DFT results

amorphous SiO2 with 4.1 F per nm², ligand transfer F* + AlCl(CH3)2 → CH3* + AlFCl(CH3), which hands CH3 to a top Si atom (originally bonded to 3 O and 1 F), 1.45 nm² cell
functional: RPBE//r²SCAN+rVV10
remark: r2SCAN+rVV10 missed its lab check on barriers; a higher saddle may lie on the way; one patch of a glass that a learned potential made
reaction barrier with respect to the adsorbed reactant: 1.18 eV
TS energy relative to separated reactants: 1.32 eV
energy barrier of the back reaction from the adsorbed products: 1.64 eV
overall barrier including desorption (largest rise from any state to a later one): 1.32 eV